DFT results

Crystal & Space group & Method & C44 [GPa] & ν (Hill average) & Longitudinal wave speed c$_{L}$ in a polycrystal [km/s] & Polycrystalline transverse sound velocity [km/s] & Debye temperature from elastic constants [K] \\
\hline
Rh$_{3}$CuIn$_{4}$ & P4/mmm & MACE-MPA-0 (machine-learned potential) & 56.32 & 0.383 & 4.008 & 1.745 & 228.2 \\
NbRh$_{2}$Zn & I4/mmm & PET-OMat-S (machine-learned potential) & 92.92 & 0.346 & 5.417 & 2.631 & 357.2 \\